DFT results

ScSbI6, 2D slab
functional: DFT-PBEsol
calculated bandgap: 2.22 eV

GaAlSb2 [R3m], at 0.5 GPa
functional: GW (G0W0@PBE)
calculated bandgap: 0.73 eV

TiPtSi [F-43m], -1% uniaxial strain along [001]
functional: B3LYP
calculated bandgap: 2.04 eV

orthorhombic GeHf2O6 [#21], at 1 GPa
functional: HSE06@PBE
calculated bandgap: 6.13 eV

RuO4 [P-43n]
functional: rev-vdW-DF2
calculated bandgap: 2.35 eV

monoclinic GeSiCSn [#8], +1.5% uniaxial strain along [001], other dimensions held
functional: DFT-PBE
calculated bandgap: 0.00 eV

MgZnHfSiO6 [R3]
functional: DFT-PBE
calculated bandgap: 3.91 eV

trigonal GaAl5P3As3 [#156]
functional: r2SCANh
calculated bandgap: 2.15 eV